{"formula": "MgP4", "sg": "P2_1/c, #14", "xc": "r²SCAN", "total magnetic moment per atom [Bohr magnetons per atom]": 0.0}
{"formula": "chalcopyrite CuGaTe2", "xc": "r²SCAN", "total magnetic moment per atom [Bohr magnetons per atom]": 0.0}
{"formula": "Ga2SnTe", "sg": "I-42d", "xc": "r²SCAN", "total magnetic moment per atom [Bohr magnetons per atom]": 0.0}
{"formula": "Na2P", "sg": "C2/m, #12", "xc": "r²SCAN", "total magnetic moment per atom [Bohr magnetons per atom]": 0.0}
{"formula": "SrIr2", "sg": "Fd-3m, #227", "xc": "r²SCAN", "total magnetic moment per atom [Bohr magnetons per atom]": 0.2}
{"formula": "Chevrel-phase SrMo6S8", "xc": "r²SCAN", "remark": "the magnetic order is undecided", "total magnetic moment per atom [Bohr magnetons per atom]": 0.1}
{"formula": "Mn2FeTaO6", "sg": "R3, #146", "xc": "HSE", "total magnetic moment per atom [Bohr magnetons per atom]": 0.5}
{"formula": "ThCu4Hg", "sg": "F-43m", "xc": "r²SCAN", "total magnetic moment per atom [Bohr magnetons per atom]": 0.0}
{"formula": "W4MoO12", "sg": "C2/m", "xc": "r²SCAN", "total magnetic moment per atom [Bohr magnetons per atom]": 0.0}
{"formula": "Ce4Mn4O11", "sg": "Pm, #6", "xc": "r²SCAN+U", "remark": "the magnetic order is undecided", "total magnetic moment per atom [Bohr magnetons per atom]": 0.2}
{"formula": "In3GaO6", "sg": "R-3", "xc": "HSE", "total magnetic moment per atom [Bohr magnetons per atom]": 0.0}
{"formula": "LaNiGe3", "sg": "I4mm", "xc": "r²SCAN", "total magnetic moment per atom [Bohr magnetons per atom]": 0.0}
{"formula": "ZnPtTeO6", "sg": "P-31c, #163", "xc": "r²SCAN+rVV10", "total magnetic moment per atom [Bohr magnetons per atom]": 0.0}
{"formula": "Y3Ir2Si3", "sg": "Cmcm", "xc": "r²SCAN", "total magnetic moment per atom [Bohr magnetons per atom]": 0.0}
{"formula": "DyFe2Al", "sg": "P-3m1", "xc": "r²SCAN", "remark": "4f moments left out", "total magnetic moment per atom [Bohr magnetons per atom]": 1.1}
{"formula": "PbZrO4", "sg": "P2/c", "xc": "r²SCAN", "total magnetic moment per atom [Bohr magnetons per atom]": 0.0}
{"formula": "W2C", "sg": "Pbcn", "xc": "GGA-PBEsol", "total magnetic moment per atom [Bohr magnetons per atom]": 0.0}
{"formula": "P4ON6", "sg": "Pnnm, #58", "xc": "HSE", "total magnetic moment per atom [Bohr magnetons per atom]": 0.0}
{"formula": "ScAl7N8", "sg": "Cm, #8", "xc": "r²SCAN", "total magnetic moment per atom [Bohr magnetons per atom]": 0.0}
{"formula": "Y5Ru2O12", "sg": "C2/m, #12", "xc": "r²SCAN", "total magnetic moment per atom [Bohr magnetons per atom]": 0.0}
{"formula": "AuIn2", "sg": "Fm-3m, #225", "xc": "r²SCAN", "total magnetic moment per atom [Bohr magnetons per atom]": 0.0}
{"formula": "SrFeSbO5", "sg": "Pbam", "xc": "r²SCAN+U", "total magnetic moment per atom [Bohr magnetons per atom]": 0.0}
{"formula": "YCrO3", "sg": "Pnma, #62", "xc": "r²SCAN", "total magnetic moment per atom [Bohr magnetons per atom]": 0.0}
{"formula": "melilite-type Ca2CoSi2O7", "xc": "r²SCAN+U", "total magnetic moment per atom [Bohr magnetons per atom]": 0.0}
{"formula": "PbAl2O4", "sg": "Ama2", "xc": "r²SCAN", "total magnetic moment per atom [Bohr magnetons per atom]": 0.0}
{"formula": "natisite-type Li2VSiO5", "xc": "r²SCAN+U", "total magnetic moment per atom [Bohr magnetons per atom]": 0.0}
{"formula": "MgZrO3", "sg": "R3c, #161", "xc": "HSE", "total magnetic moment per atom [Bohr magnetons per atom]": 0.0}
{"formula": "Bi4SeS2", "sg": "R-3m, #166", "xc": "r²SCAN+rVV10", "total magnetic moment per atom [Bohr magnetons per atom]": 0.0}
{"formula": "Cu2MgO3", "sg": "Pmmn, #59", "xc": "r²SCAN+U+rVV10", "total magnetic moment per atom [Bohr magnetons per atom]": 0.0}
{"formula": "Zn2TeS", "sg": "Cm, #8", "xc": "r²SCAN", "total magnetic moment per atom [Bohr magnetons per atom]": 0.0}
{"formula": "Na2H4Te2O7", "sg": "P-1", "xc": "r²SCAN+rVV10", "total magnetic moment per atom [Bohr magnetons per atom]": 0.0}
{"formula": "EuCoGe3", "sg": "I4mm", "xc": "r²SCAN", "total magnetic moment per atom [Bohr magnetons per atom]": 0.0}